Calculated properties

r2SCAN+rVV10 run on short-circuited Ru(0001)/Hf0.5Zr0.5O2(100)/Ru(0001) capacitor with a tetragonal (P42/nmc) film, 8 cation planes thick, ordered alloy, clamped to the polar phase's lattice, pseudocubic indices, fourfold axis in the plane along the polar phase's long axis, hcp Ru strained to fit the film, abrupt single-domain model (remark: the same calculation in HSE06 missed its lab check; the electrode is strained by up to 5.9%) finished: electron barrier (mean of both interfaces) = 1.89 eV, hole barrier (mean of both interfaces) = 2.96 eV
r2SCAN+rVV10 run on boron and lanthanum co-doped zinc blende AlN, 12.5 at.% B and 12.5 at.% La on the cation sublattice, σ = 0, single SQS configuration, Al36B6La6N48 (remark: not checked against measurements) finished: energy relative to the wurtzite phase = 38.1 meV per formula unit
rev-vdW-DF2 + harmonic transition-state theory run on outward diffusion of nitrogen at the ferromagnetic Co(0001) surface, 10.5 nitrogen adatoms per square nanometer (5 per cell), all left on the surface but the most weakly bound, which reaches its best buried site no deeper than 2.15 Å from its best site 2.15 to 4.3 Å down (remark: not checked against measurements) finished: log10 of the rate constant in s⁻¹ (200 °C) = -0.7, log10 of the rate constant in s⁻¹ (300 °C) = 1.7, log10 of the rate constant in s⁻¹ (400 °C) = 3.4
harmonic transition-state theory on optB88-vdW//rev-vdW-DF2 run on reaction HfH(NH2)(Cp)* → HfH(NH2)* + (Cp)* on Hf/N-terminated HfN(100) (remark: the same calculation in rev-vdW-DF2 missed its lab check on barriers; a much lower path may exist; DFT didn't follow the whole path) finished: log10 of the forward rate constant in s⁻¹ (200 °C) = -1.6, log10 of the forward rate constant in s⁻¹ (300 °C) = 0.9, log10 of the forward rate constant in s⁻¹ (400 °C) = 2.8, log10 of the backward rate constant in s⁻¹ (300 °C, per site at unit coverages) = 6.9
RPBE on rescaled r2SCAN geometries run on TiSi2 (titanium disilicide) [Cmcm, #63], cleavage fracture on (100) planes, C49-type (a < c < b setting), cleavage splitting one atomic layer between both surfaces, terminations of 1 Ti + 1 Si and 1 Ti + 3 Si per surface cell (remark: not checked against measurements; this cut was chosen for its relaxed work, and a flat one may break fewer bonds) finished: rigid work of separation (both faces together, unrelaxed) = 3.91 J/m², peak traction (in rigid separation, estimated at r2SCAN's peak opening) = 27.0 GPa
HSE06 on r2SCAN geometries run on amorphous Ga-Zn oxide (Ga:Zn = 2:1), Ga atom (bonded to 4 O; 2.27 Å from the defect) at an O vacancy with one H 2.5 Å away (charge -1; as H on metal; the missing O was bonded to 2 Ga and 2 Zn; the metals nearest to the vacant site are Zn at 1.6 Å, Ga at 2.1 Å, Ga at 2.2 Å, Zn at 2.4 Å and Ga at 3.6 Å) (remark: such values missed their lab check; a learned potential made the glass; metals trap two of the electrons; the sign means little, as η is near 1) finished: quadrupole coupling C_Q of ⁷¹Ga = 11.2 MHz
HSE06 hybrid DFT run on Al1 Ga3 P4 [P-43m, #215], potassium substitutional on aluminum (K_Al), ordered phase of the alloy finished: zero phonon line (hole capture at charge -2) = 1.24 eV, relaxation energy (hole capture at charge -2) = 0.18 eV, mean phonon energy (hole capture at charge -2) = 30 meV, lower bound on the Huang Rhys factor (hole capture at charge -2) = 5.9, classical barrier to nonradiative capture (hole capture at charge -2) = 1.61 eV, emission peak if radiative (hole capture at charge -2) = 1.06 eV
r2SCAN+rVV10 run on antipolar Pbca-ZrO2 with 3.12% of the host cations replaced by magnesium and 6.25% by niobium, σ = 0, single SQS configuration, Zr29Nb2MgO64 finished: mean Bader charge of Nb = 2.88 e, mean Bader charge of Zr = 2.69 e, mean Bader charge of Mg = 1.78 e, mean Bader charge of O = -1.34 e